Computed values

An O atom (bonded to 3 Ga; 3.60 Å from the defect) at interstitial H (charge +1; as a hydroxyl; nearest metals Ga at 2.4 Å, Zn at 2.5 Å, Zn at 2.6 Å, Ga at 2.7 Å and Ga at 3.0 Å) in amorphous Ga-Zn oxide (Ga:Zn = 2:1) was studied in r2SCAN (remark: such values missed their lab check; a learned potential made the glass; includes a lasting rearrangement of the glass), where its oxygen-17 quadrupolar coupling C_Q equals 4.08 MHz and its EFG tensor asymmetry equals 0.23.

The band of the antisymmetric C-H stretch of CH3 bonded to Si (6 modes per cell) at the reacting site after the step SiMe3(NMe2) → SiMe3* + NMe2* on Mo(110)-(2×1)-O with O in threefold hollows at half-monolayer coverage (cell area 1.1 nm²) was studied in PBEsol (remark: the product may have lower forms), where its average length of the bonds undergoing the stretching vibration equals 1.103 Å.

An ordered monolayer of the phosphonic acid C10H6F17O3P (R-PO(OH)2 → RPO3H* + H*, R = 1H,1H,2H,2H-perfluorodecyl, H* on a surface anion) on bare MgO(100) (2.84 molecules per nm², 1 per cell) was studied in BEEF-vdW on rev-vdW-DF2 geometries (remark: not checked against measurements), where its SAM formation energy per molecule vs the unfunctionalized surface and gas-phase precursor (negative if exothermic) equals -2.63 eV.

Within r2SCAN, an O atom (bonded to 2 In, 1 Ga and 1 Zn; 2.87 Å from the defect) at an O vacancy (charge 0; the missing O was bonded to 1 In and 2 Ga; nearest metals In at 1.5 Å, Ga at 1.6 Å, Ga at 2.4 Å, Zn at 2.7 Å and In at 3.4 Å) in a-InGaZnO (In:Ga:Zn = 3:1:1) (remark: such values missed their lab check; a learned potential made the glass) is found to have an oxygen-17 quadrupolar coupling C_Q of 3.33 MHz and an EFG tensor asymmetry of 0.68.

Within r2SCAN, an In atom (bonded to 5 O; to 6 O without the defect; 2.26 Å from the defect) at an O vacancy (charge +2; the missing O was bonded to 3 In; nearest metals In at 2.3 Å, In at 2.5 Å, In at 3.2 Å, In at 3.6 Å and In at 3.7 Å) in In-Zn-O in the amorphous phase (In:Zn at. ratio 5:1) (remark: not checked against measurements; a learned potential made the glass; includes a lasting rearrangement of the glass; without the cell's charged background, about 0.2 eV higher per unit of positive charge; with the core hole its sign may differ) is found to have an initial-state In 1s core-level shift (CLS) from the mean In binding energy in the defect-free film of 0.10 eV and an In 1s binding energy shift in the initial-state approximation, relative to the same atom without the defect of 0.47 eV.

Within LAK on r2SCAN geometries, an O atom (bonded to 1 Ga and 2 Zn; 3.16 Å from the defect) at an O vacancy (charge +2; the missing O was bonded to 2 In and 2 Zn; nearest metals Zn at 2.2 Å, Zn at 2.2 Å, Ga at 2.7 Å, In at 2.8 Å and In at 2.9 Å) in a-InGaZnO (In:Ga:Zn = 1:1:4) (remark: such values missed their lab check; a learned potential made the glass) is found to have an oxygen-17 quadrupolar coupling C_Q of 4.87 MHz.

Ni migration by the vacancy mechanism in TiSi2 (Cmcm) (on Ti's site, paired with a vacancy of Ti, axes a < c < b) was studied in PBEsol on r2SCAN geometries (remark: not checked against measurements; activation energies built on it missed their lab check), where its diffusion barrier along [100] equals 3.63 eV, its upper estimate of the hopping barrier for two-dimensional migration within the (010) plane equals 4.30 eV, its upper-bound activation energy for migration in three dimensions equals 6.09 eV and its maximum saddle-point energy of the dopant-moving jumps, with the lowest dopant–vacancy pair as zero equals 3.97 eV.

Within LAK on r2SCAN geometries, an O atom (bonded to 2 In and 2 Zn; 2.50 Å from the defect) at an O vacancy holding two H (charge +2; as one H on metal and a hydroxyl; the missing O was bonded to 4 In; nearest metals In at 2.2 Å, In at 2.2 Å, In at 2.5 Å, Zn at 3.0 Å and In at 3.1 Å) in a-InGaZnO (In:Ga:Zn = 2:1:3) (remark: such values missed their lab check; a learned potential made the glass; includes a lasting rearrangement of the glass) is found to have an oxygen-17 quadrupolar coupling C_Q of -2.08 MHz.

Within RPBE, hydrogen diffusion along the CSL heterointerface of Ir(111) and O-terminated low-quartz SiO$_2$(0001) (periodic interface cell with 13:4 surface cells, 13.9° between the lattices, SiO$_2$ strain -0.4% × -0.4%) (remark: the same calculation in r2SCAN missed its lab check; an idealized interface) is found to have an E$_m$(H_i) along [$\bar{1}$01] of 0.60 eV and an E$_m$(H_i) along [1$\bar{2}$1] of 0.60 eV.

Within r2SCAN-D4/SMD//B3LYP-D4, the aqueous cleavage of the Si-N bond of SiF3-N(SiH3)2 (a cluster model of silicon nitride) by OH⁻ (1 further explicit water, etchant at 1 mol/L, associative path) (remark: this method missed its lab check; no saddle was found, so a constrained structure stands in for it; with so few waters the separated reactants lie too high, so the etchant seems too reactive) is found to have an activation free energy ΔG‡ from the isolated reactants to TS1 at 25 °C (H transfer with formation of the Si-O bond) of 26.6 kJ/mol.

An In atom (neighbours O at 2.13, 2.14 and 2.32 Å; nearest metal Zn at 2.88 Å; 2.36 Å from the defect) with the most spin in its sphere at an O vacancy holding one H (charge 0; as H on metal; the missing O was bonded to 3 In and 1 Zn; nearest metals Zn at 1.8 Å, In at 2.2 Å, In at 2.4 Å, In at 2.4 Å and Ga at 3.7 Å) in amorphous InGaZnO4 was studied in HSE06 on r2SCAN geometries (remark: not checked against measurements; a learned potential made the glass; it may ionize in a larger cell; this method's Ga and In couplings were 30 to 70% too small in two measured radicals; the isotropic part lacks core polarization; this form is never the stable one in HSE06), where its ¹¹⁵In isotropic hyperfine coupling constant equals 6780 MHz, its ¹¹⁵In hyperfine interaction along the principal axis of weakest coupling equals 6718 MHz, its ¹¹⁵In hyperfine interaction along the principal axis of second-strongest coupling equals 6721 MHz and its principal ¹¹⁵In hyperfine coupling constant of greatest magnitude equals 6901 MHz.

I trapped at a vacancy of Ru in RuAl (Pm-3m) (I next to 7 Ru and 7 Al, one Al atom moved from its own site to a site of Ru, including the vacancy's formation, I taken from I2 gas, removed Ru referred to the pure element) was studied in r2SCAN+rVV10 on rescaled r2SCAN geometries (remark: not checked against measurements), where its energy of solution ΔE$_{sol}$ (ZPE not included) equals 3.63 eV and its solution energy E$_{sol}$ with r²SCAN ZPE equals 3.66 eV.